DFT results

Formula & Space group & Case & Theory & Result \\
\hline
ordered Zr₀.₅Ti₀.₅O₂ & Pmmm, #47 & +2.4% [010] uniaxial strain & rigid-ion Morse (force field) & energy relative to the unstrained cell 8.844 meV/atom; uniaxial stress, positive in tension 9.756 GPa \\
Fe₉Al₂Si & P-3m1, #164 & - & PBEsol & bulk modulus 189 GPa \\